Computed values

According to PBE, YCrB4 (Cmmm) has a ΔHf of -0.67 eV/atom.
According to r2SCAN, monoclinic K3Mn4O8 (C2/m) has a magnetic moment per atom of 0.47 μ_B/atom.